DFT results

Q: What does DFT (PBEsol) give for Ti3CrN4 in #166?
A: The lowest ω_opt(Γ) (< 0 if imaginary) is 166.9 cm^-1.